Calculated properties

LAK on r²SCAN geometries gives an O atom (bonded to 3 In and 1 Ga at 1.91 to 2.52 Å) in non-crystalline In-Ga oxide of metal composition In:Ga = 3:1 (pristine structure from quench run 8) (remark: such values missed their lab check; a learned potential made the glass) a ¹⁷O QCC (C_Q) of -1.87 MHz.
r2SCAN meta-GGA gives a Ga atom (bonded to 4 O and 1 H; to 4 O without the defect; 1.88 Å from the defect) at interstitial H (charge -1; as H on metal; nearest metals Zn at 1.7 Å, Ga at 1.9 Å, Zn at 2.4 Å, Ga at 2.5 Å and In at 3.4 Å) in amorphous multicomponent oxide with In, Ga and Zn cations in a mole ratio of 1:2:1 (remark: not checked against measurements; a learned potential made the glass; usually not the lowest form at this charge; without the cell's charged background, about 0.2 eV higher per unit of positive charge; with the core hole its sign may differ) an initial-state Ga 1s binding energy relative to the average for gallium in the defect-free film of -0.15 eV and a change in the atom's initial-state Ga 1s binding energy on introducing the defect of -0.08 eV.
r²SCAN on r²SCAN+rVV10 geometries gives intact adsorbed Hf(NMe2)4 on bare InP(110) surface (0.68 nm⁻² coverage) a change in vacuum level on adsorption (after minus before) of -0.97 eV.
r²SCAN+rVV10 predicts that an α-In$_{2}$Se$_{3}$-type In$_{2}$SeTe$_{2}$ monolayer ordered Te-In-Se-In-Te upward (concerted switching at fixed lattice vectors, initial configuration with the CN = 4 metal below and the CN = 6 metal above, s the path length through all atomic coordinates) (remark: not checked against measurements) has an energy relative to the starting structure at path length s = 2.03 Å of 101.8 meV per 5-atom cell and an energy relative to the starting structure at path length s = 2.34 Å of 104.4 meV per 5-atom cell.
r²SCAN with HSE06 band edges gives Re on Ga's site in Ga7AlAs8 [F-43m] (an ordered alloy, on the 4a site with 4 As neighbours at a mean 2.46 Å) a zero-phonon line for electron capture in charge state +1 of 1.16 eV, a Franck-Condon shift d$_{FC}$ for capture of an electron by a center of charge +1 of 0.08 eV and a PL FWHM (300 K, electron capture, initial charge +1) of 0.15 eV.
r2SCAN meta-GGA predicts that the complex formed by an O-site vacancy and an O-site vacancy ($\mathrm{V_{O}}$–$\mathrm{V_{O}}$) in monoclinic hafnium dioxide (4-fold Hf-coordinated O site (mean distance 2.20 Å) and 3-fold Hf-coordinated O site (mean distance 2.08 Å), total magnetic moment 1 μB for q = +1 and 0 μB for q = 0) (remark: the host also self-traps holes; such barriers missed their lab check, and real ones can be far lower) has an E$_{b}$,p (classical, CC diagram, q = 0 before capture) of 2.48 eV and a nonradiative hole capture barrier in the Marcus approximation, charge state 0 before capture of 2.47 eV.
PBEsol on HSE06 geometries gives Sn on the As site ($\mathrm{Sn_{As}}$) in zinc-blende gallium(III) arsenide (charge 0, spin 1/2, about C1 symmetry, nucleus: Ga with 3 As at 2.43 to 2.45 Å and 1 Sn at 2.65 Å, 2.65 Å from the atom with the most spin) (remark: probably depends on the cell's size; sensitive to the k-mesh) a N↑ − N↓ in the atom's Voronoi cell of 0.087 electrons.
GGA-PBEsol gives the band of the antisymmetric deformation of CH3 bonded to Si (mixed with the antisymmetric deformation of CH3 bonded to N; 4 modes per cell) at the reacting site before the step O-H* + O-SiMe2(NMe2)* → (O)2SiMe2* + HNMe2 (earlier: SiMe2(NMe2)2 binds at O-H and loses NMe2 as HNMe2) on hydroxylated α-Al$_{2}$O$_{3}$(0001) slab bearing 15.3 bridging OH per square nanometer of surface (1.4 nm² surface cell) (remark: not checked against measurements; rough, from few k-points) an in-plane IR intensity per cell (x + y) of 13 km/mol.
RPBE//rev-vdW-DF2 predicts that the reaction Ru(PhEt)(chd)* → Ru(chd)* + PhEt* on Ru(10-15) precovered with 11.8 H per nm² (1.69 nm² cell, PhEt: ethylbenzene, chd: 1,3-cyclohexadiene) (remark: the barrier may be too high, as the path starts above the reactants' lowest state; the clean surface's value is doubtful) has a transition-state destabilisation relative to the clean surface, both energies referenced to the gas (positive = less stable) of 2.37 eV.
PBEsol at r²SCAN's lattice predicts that the complex formed by P on the N site and a N interstitial ($\mathrm{P_{N}}$–$\mathrm{N_{i}}$) in wurtzite gallium(III) nitride (C1 geometry, q = -1) has a phosphorus–nitrogen bond distance in the defect center of 1.696 Å.
r²SCAN+rVV10//rev-vdW-DF2 gives CH3CH2O adsorbed on Mo(110) precovered with 1.1 PhMe per nm² (supercell area of 1.75 nm²) (remark: the same calculation in rev-vdW-DF2 missed its lab check on clean surfaces) an energy of formation from CH$_{4}$(g), H$_{2}$O(g) and H$_{2}$(g) of -0.06 eV.
HSE06 ΔSCF on r²SCAN+rVV10 geometries gives an Al atom (bonded to 3 C, and to O of the surface) of intact adsorbed AlEt3 on dried amorphous SiO2, with strained, exposed Si and 1.4 free OH per nm² (coverage 0.69 per nm²) (remark: not checked against measurements; one small patch, and a learned potential made the glass; the surface is metastable, as it has a lower form; at best metastable, as a reacted form is lower) an Al 2p3/2 core-level shift (CLS) referenced to Al with 3 bonded C neighbors in the isolated AlEt3 molecule of -1.29 eV.